Calculated properties

Task: estimate the MACE-MPA-0+D3(BJ) (machine-learned potential) result for BiSbSTe2 in No. 160.
Answer: shear modulus (Hill average) 18.48 GPa, Young's modulus (Hill average) 48.66 GPa, elastic constant C11 74.99 GPa, elastic constant C12 29.37 GPa, elastic constant C13 34.70 GPa and elastic constant C33 53.30 GPa